According to DFT (PBEsol), Sc2FeCo3 (space group R-3m) (+1.6% biaxial strain in the (0001) plane) has a strain energy of 4.110 meV atom⁻¹ and a direction-averaged in-plane stress σ_ip (positive for tension) of 3.559 GPa. According to r2SCAN meta-GGA, tetragonal CuBS2 (space group #122) ((100) plane strained biaxially by +1.6%, remaining dimensions unchanged) has a strain energy of 5.721 meV atom⁻¹ and a direction-averaged in-plane stress σ_ip (positive for tension) of 4.128 GPa. At the MACE-MPA-0 (machine-learned potential) level, Pt2AgNiSi4 (space group Pm) (+1.5% biaxial strain in the (001) plane) shows a strain energy of 3.676 meV atom⁻¹ and a direction-averaged in-plane stress σ_ip (positive for tension) of 2.570 GPa. According to CHGNet 0.3.0 (machine-learned potential), CsCl-type VRu (+2.4% strain along the [111] axis, no transverse cell relaxation) has a strain energy of 5.476 meV atom⁻¹ and a uniaxial stress (+ tensile, − compressive) of 5.142 GPa. At the r2SCAN meta-GGA level, tetragonal Ir3Si (space group #140) (-3% (110) biaxial strain) shows a strain energy of 48.43 meV atom⁻¹ and a direction-averaged in-plane stress σ_ip (positive for tension) of -18.97 GPa. At the DFT (PBEsol) level, orthorhombic AgC2N3 (silver dicyanamide) (space group #62) (-1.2% (100) biaxial strain) shows a strain energy of 0.474 meV atom⁻¹ and a direction-averaged in-plane stress σ_ip (positive for tension) of -0.180 GPa. At the PET-OMat-S (machine-learned potential) level, tetragonal EuAg2Si2 (space group #139) (+0.8% (110) biaxial strain) shows a strain energy of 1.153 meV atom⁻¹ and a direction-averaged in-plane stress σ_ip (positive for tension) of 1.142 GPa. At the PET-MAD-S 1.6 (machine-learned potential) level, hexagonal Ti4GeC2P (space group #187) (uniaxial strain ε = +1% along [11-20]) shows a strain energy of 0.841 meV atom⁻¹ and a uniaxial stress (+ tensile, − compressive) of 2.141 GPa. At the HSE06 hybrid DFT level, Ba3Ag2Sb4 (space group C2/m) (+3% shear strain between [001] and [010]) shows a strain energy of 1.305 meV atom⁻¹ and a shear component of the stress tensor of 0.407 GPa. At the DFT (PBEsol) level, orthorhombic PbGe2Si5 (space group #25) (uniaxial strain ε = -1.2% along [001]) shows a strain energy of 0.903 meV atom⁻¹ and a uniaxial stress (+ tensile, − compressive) of -1.001 GPa. According to CHGNet 0.3.0 (machine-learned potential), rhombohedral GaCoF6 (space group #148) (uniaxial strain ε = +0.75% along [0001]) has a strain energy of 0.094 meV atom⁻¹ and a uniaxial stress (+ tensile, − compressive) of 0.292 GPa. According to AM05, rock-salt SnSe (space group Fm-3m) (+1.5% biaxial strain in the (111) plane) has a strain energy of 3.007 meV atom⁻¹ and a direction-averaged in-plane stress σ_ip (positive for tension) of 1.158 GPa. According to PET-OMat-S (machine-learned potential), cubic Mn2FeAs (space group #216) ((110) plane strained biaxially by +3%, remaining dimensions unchanged) has a strain energy of 23.29 meV atom⁻¹ and a direction-averaged in-plane stress σ_ip (positive for tension) of 9.319 GPa. At the DFT (PBEsol) level, monoclinic ordered KTa0.5Nb0.5O3 (space group #8) (uniaxial strain ε = -1% along [001]) shows a strain energy of 0.805 meV atom⁻¹. At the PET-OMat-S (machine-learned potential) level, monoclinic Al2B4As3PSb2 (space group #8) (uniaxial strain ε = -3% along [010]) shows a strain energy of 8.567 meV atom⁻¹ and a uniaxial stress (+ tensile, − compressive) of -5.015 GPa. According to MACE-MPA-0 (machine-learned potential), tetragonal ordered Sn0.25Ge0.5Si0.25Se2 (space group #81) ((100) plane strained biaxially by +1%, remaining dimensions unchanged) has a strain energy of 0.834 meV atom⁻¹ and a direction-averaged in-plane stress σ_ip (positive for tension) of 0.440 GPa. At the r2SCAN meta-GGA level, tetragonal Ba2TiSnO6 (space group #123) (+1.5% strain along the [001] axis, no transverse cell relaxation) shows a strain energy of 2.371 meV atom⁻¹ and a uniaxial stress (+ tensile, − compressive) of 4.253 GPa. At the r2SCAN meta-GGA level, BaCaTi2O6 (space group Pmm2) (+2.4% biaxial strain in the (100) plane, other dimensions held) shows a strain energy of 10.40 meV atom⁻¹ and a direction-averaged in-plane stress σ_ip (positive for tension) of 5.165 GPa. At the DFT (PBEsol) level, trigonal ordered Ga1.5Al1.5P2N (space group #156) (-3.6% (11-20) biaxial strain) shows a strain energy of 31.03 meV atom⁻¹ and a direction-averaged in-plane stress σ_ip (positive for tension) of -8.422 GPa. At the PET-OMat-S (machine-learned potential) level, orthorhombic Cu3Ag2Sn (space group #38) (uniaxial strain ε = +3.6% along [100]) shows a strain energy of 2.705 meV atom⁻¹ and a uniaxial stress (+ tensile, − compressive) of 1.890 GPa. At the r2SCAN+rVV10 level, tetragonal FeSn2 (iron distannide) (space group #140) (-1.6% (001) biaxial strain) (remark: doubtful) shows a strain energy of 5.831 meV atom⁻¹ and a direction-averaged in-plane stress σ_ip (positive for tension) of -3.188 GPa. According to Stillinger-Weber (force field), rhombohedral ordered Hg0.6Zn0.4S (space group #160) ((11-20) plane strained biaxially by +2%, remaining dimensions unchanged) has a strain energy of 9.692 meV atom⁻¹ and a direction-averaged in-plane stress σ_ip (positive for tension) of 3.171 GPa. At the PET-OMat-S (machine-learned potential) level, W (space group Pm-3n) (-1% uniaxial strain along [110]) shows a strain energy of 1.482 meV atom⁻¹ and a uniaxial stress (+ tensile, − compressive) of -2.933 GPa. At the SevenNet-l3i5+D3(BJ) (machine-learned potential) level, MgIn2S4 (space group P63mc) (-1% uniaxial strain along [1-100]) shows a strain energy of 0.323 meV atom⁻¹ and a uniaxial stress (+ tensile, − compressive) of -0.447 GPa. According to vdW-DF2, rhombohedral ZnIn2Se4 (zinc indium selenide) (space group #160) (+1% (0001) biaxial strain) has a strain energy of 1.391 meV atom⁻¹ and a direction-averaged in-plane stress σ_ip (positive for tension) of 0.767 GPa. At the HSE06 hybrid DFT level, hexagonal BaRh3Zn2 (space group #191) (-1.2% (0001) biaxial strain) shows a strain energy of 3.101 meV atom⁻¹ and a direction-averaged in-plane stress σ_ip (positive for tension) of -2.402 GPa. According to DFT (PBEsol), pavonite (AgBi3S5) (+3% (100) biaxial strain) has a strain energy of 8.169 meV atom⁻¹ and a direction-averaged in-plane stress σ_ip (positive for tension) of 1.775 GPa. At the GFN1-xTB (tight binding) level, trigonal Bi2Se3 (bismuth triselenide) (space group #159) ((10-10) plane strained biaxially by +2%, remaining dimensions unchanged) shows a strain energy of 5.879 meV atom⁻¹ and a direction-averaged in-plane stress σ_ip (positive for tension) of 1.679 GPa. According to DFT (PBEsol), Hg4ZnSeTe4 (space group I-4m2) (-2% biaxial strain in the (001) plane) has a strain energy of 3.647 meV atom⁻¹ and a direction-averaged in-plane stress σ_ip (positive for tension) of -0.897 GPa. According to DFT (PBEsol), tetragonal ordered Rb0.5K0.5Br0.5I0.5 (space group #123) (+1.6% (110) biaxial strain) has a strain energy of 1.973 meV atom⁻¹ and a direction-averaged in-plane stress σ_ip (positive for tension) of 0.470 GPa. At the r2SCAN meta-GGA level, Y3Ni2Ag3 (space group P-62m) (+2% biaxial strain in the (0001) plane) shows a strain energy of 6.335 meV atom⁻¹ and a direction-averaged in-plane stress σ_ip (positive for tension) of 2.237 GPa. At the PBEsol+D3(BJ) level, trigonal Ca2Al2Te5 (space group #164) (+1.6% (0001) biaxial strain) shows a strain energy of 3.117 meV atom⁻¹ and a direction-averaged in-plane stress σ_ip (positive for tension) of 1.069 GPa.